Calculated properties

- amorphous SiO₂ with a surface OH density of 4.1 nm⁻², etch step (*O)2SiCl2 + HCl(g) + H2O(g) → (*O)SiCl3 + *OH + H2O(g) (HCl breaking the Si-O back bond, with H2O as the proton's relay; once the site has reacted with 1 HCl), at the Si that starts bonded to O at 1.60, O at 1.61, Cl at 2.02 and Cl at 2.04 Å, whose 1.61 Å bond breaks, 1.45 nm² cell: r2SCAN+rVV10 (remark: not checked against measurements; one patch of a glass that a learned potential made; one site of one small amorphous model; the surface is metastable, as it has a lower form) pre-reaction coadsorption energy of the two molecules (negative values indicate binding) -1.27 eV, E_rxn (non-interacting products minus non-interacting reactants) -0.14 eV, relative energy of the adsorbed product state (separated reactants = 0) -0.70 eV, desorption energy of the gas-phase product 0.56 eV